Calculated properties

compound & case & functional & remark & binding energy of occupied level 6 (counted from the highest, with levels of like energy grouped) [eV] & binding energy of occupied level 7 (counted from the highest, with levels of like energy grouped) [eV] \\
\hline
gaseous NH2F & name: fluoroamine & G0W0@ωB97X-D3(BJ)//ωB97X-D3(BJ) & not checked against measurements & 27.7 & 38.3 \\